Compound & Space group & Case & Theory & Result \\
\hline
K5AuO2Se & P4/mmm & - & MACE-MPA-0 (machine-learned potential) & Voigt–Reuss–Hill shear modulus 11.44 GPa; polycrystalline Young's modulus (Hill) 29.43 GPa; elastic constant C11 39.15 GPa; elastic constant C12 7.58 GPa; elastic constant C13 13.46 GPa; elastic constant C33 67.97 GPa \\
TaCoAgAl & F-43m & lattice parameters set to TaRuAgAl values & LDA & maximum atom-resolved spin moment 0.000 μB \\
In4B2P3As3 & P3m1 & - & PET-OMAD-S (machine-learned potential) & B_0 69 GPa \\
ordered Mg0.25Cd0.5Zn0.25Te & P-42m & - & AM05 & computed minimum direct band gap 1.309 eV \\
Ag2HgSiSeTe3 & P1 & - & M06-2X & computed bandgap energy 3.14 eV \\
HfNb2WC3 & R3m & pressurized to 3 GPa & PET-OMat-S (machine-learned potential) & cell volume per atom 12.5 Å³ per atom \\
Pb6STe5 & C2/m & - & PBEsol & cell volume per atom 31.8 Å³ per atom \\
SrCd2YTe4 & P2/m & - & PBEsol & DOS near E_F (about ±0.2 eV) 0.509 states/eV per atom; Voigt–Reuss–Hill shear modulus 16.92 GPa; polycrystalline Young's modulus (Hill) 44.66 GPa; Voigt-Reuss-Hill Poisson ratio ν_VRH 0.320; v_L (polycrystal) 3.214 km s⁻¹; transverse wave speed c_T in a polycrystalline solid 1.654 km s⁻¹ \\